DFT results

Task: estimate the r²SCAN+rVV10 result for SrLa$_6$Te$_8$ [Fm$\bar{3}$m, No. 225].
Answer: small-sphere absorption in water over the 400–700 nm range 7.1 μm²/μm³ and small-sphere absorption in water over the 700–1350 nm range 18 μm²/μm³

Q: What does DFT-r2SCAN give for TaRh$_5$In$_4$ [P4/mmm, No. 123]?
A: The small-sphere absorption in water over the 400–700 nm range is 17 μm²/μm³ and the small-sphere absorption in water over the 700–1350 nm range is 5.6 μm²/μm³.

Q: What does r²SCAN+rVV10 give for Ca$_2$Pd$_2$Bi$_3$ [C2/m, No. 12]?
A: The small-sphere absorption in water over the 400–700 nm range is 19 μm²/μm³ and the small-sphere absorption in water over the 700–1350 nm range is 5.6 μm²/μm³.

Q: What does DFT-r2SCAN give for Y2PtAuIn4 [Amm2]?
A: The small-sphere absorption in water over the 400–700 nm range is 14 μm²/μm³ and the small-sphere absorption in water over the 700–1350 nm range is 3.9 μm²/μm³.

Q: What does DFT-r2SCAN give for La$_4$Ni$_3$Ir [Pmm2, No. 25]?
A: The small-sphere absorption in water over the 400–700 nm range is 14 μm²/μm³ and the small-sphere absorption in water over the 700–1350 nm range is 5.0 μm²/μm³.

Task: estimate the DFT-r2SCAN result for Sc$_6$GaAs$_2$S$_3$ [C2/m, No. 12].
Answer: small-sphere absorption in water over the 400–700 nm range 19 μm²/μm³ and small-sphere absorption in water over the 700–1350 nm range 9.4 μm²/μm³

Task: estimate the DFT-r2SCAN result for Pa$_2$H$_5$ [Ibam, No. 72].
Answer: small-sphere absorption in water over the 400–700 nm range 24 μm²/μm³ and small-sphere absorption in water over the 700–1350 nm range 5.8 μm²/μm³

Q: What does DFT-r2SCAN give for Ca$_2$Pd$_5$P$_2$ [P4/mmm, No. 123]?
A: The small-sphere absorption in water over the 400–700 nm range is 20 μm²/μm³ and the small-sphere absorption in water over the 700–1350 nm range is 3.9 μm²/μm³.

Q: What does DFT-r2SCAN give for NiSn$_4$ [Fddd, No. 70]?
A: The small-sphere absorption in water over the 400–700 nm range is 8.9 μm²/μm³ and the small-sphere absorption in water over the 700–1350 nm range is 3.4 μm²/μm³.

Q: What does DFT-r2SCAN give for La$_4$As$_3$O$_4$ [Amm2, No. 38]?
A: The small-sphere absorption in water over the 400–700 nm range is 5.5 μm²/μm³ and the small-sphere absorption in water over the 700–1350 nm range is 3.5 μm²/μm³.

Task: estimate the DFT-r2SCAN result for Sc3Au4Ga4 [Immm].
Answer: small-sphere absorption in water over the 400–700 nm range 15 μm²/μm³ and small-sphere absorption in water over the 700–1350 nm range 5.7 μm²/μm³

Task: estimate the r²SCAN+rVV10 result for TiNb$_2$Se$_6$ [C2/m, No. 12].
Answer: small-sphere absorption in water over the 400–700 nm range 18 μm²/μm³ and small-sphere absorption in water over the 700–1350 nm range 7.3 μm²/μm³

Task: estimate the DFT-r2SCAN result for DyZnAl [P63/mmc].
Answer: small-sphere absorption in water over the 400–700 nm range 19 μm²/μm³ and small-sphere absorption in water over the 700–1350 nm range 6.5 μm²/μm³

Q: What does DFT-r2SCAN give for NiPdAs$_4$ [P2$_1$/c, No. 14]?
A: The small-sphere absorption in water over the 400–700 nm range is 8.0 μm²/μm³ and the small-sphere absorption in water over the 700–1350 nm range is 2.6 μm²/μm³.

Q: What does DFT-r2SCAN give for PtCu$_2$Zn [Pmmn, No. 59]?
A: The small-sphere absorption in water over the 400–700 nm range is 21 μm²/μm³ and the small-sphere absorption in water over the 700–1350 nm range is 4.5 μm²/μm³.

Q: What does DFT-r2SCAN give for Sc2IrPd [P4/mmm]?
A: The small-sphere absorption in water over the 400–700 nm range is 24 μm²/μm³ and the small-sphere absorption in water over the 700–1350 nm range is 6.4 μm²/μm³.

Task: estimate the DFT-r2SCAN result for LaMgCu$_2$Al [I$\bar{4}$m2, No. 119].
Answer: small-sphere absorption in water over the 400–700 nm range 23 μm²/μm³ and small-sphere absorption in water over the 700–1350 nm range 5.6 μm²/μm³

Q: What does DFT-r2SCAN give for ErAu$_4$ [I4/m, No. 87]?
A: The small-sphere absorption in water over the 400–700 nm range is 17 μm²/μm³ and the small-sphere absorption in water over the 700–1350 nm range is 4.3 μm²/μm³.

Task: estimate the DFT-r2SCAN result for Ag$_2$Br$_2$F [Pnma, No. 62].
Answer: small-sphere absorption in water over the 400–700 nm range 15 μm²/μm³ and small-sphere absorption in water over the 700–1350 nm range 25 μm²/μm³

Q: What does DFT-r2SCAN give for Pd$_2$HfGe [Cmcm, No. 63]?
A: The small-sphere absorption in water over the 400–700 nm range is 13 μm²/μm³ and the small-sphere absorption in water over the 700–1350 nm range is 5.5 μm²/μm³.

Q: What does DFT-r2SCAN give for Sr$_3$Ni$_2$As$_3$ [Cmcm, No. 63]?
A: The small-sphere absorption in water over the 400–700 nm range is 20 μm²/μm³ and the small-sphere absorption in water over the 700–1350 nm range is 4.6 μm²/μm³.

Q: What does DFT-r2SCAN give for Ba$_3$Ag$_2$In [Cmmm, No. 65]?
A: The small-sphere absorption in water over the 400–700 nm range is 27 μm²/μm³ and the small-sphere absorption in water over the 700–1350 nm range is 11 μm²/μm³.

Q: What does DFT-r2SCAN give for LaCu$_2$Si [R$\bar{3}$m, No. 166]?
A: The small-sphere absorption in water over the 400–700 nm range is 22 μm²/μm³ and the small-sphere absorption in water over the 700–1350 nm range is 7.0 μm²/μm³.

Task: estimate the DFT-r2SCAN result for Nb3Mo5 [Imm2].
Answer: small-sphere absorption in water over the 400–700 nm range 11 μm²/μm³ and small-sphere absorption in water over the 700–1350 nm range 3.6 μm²/μm³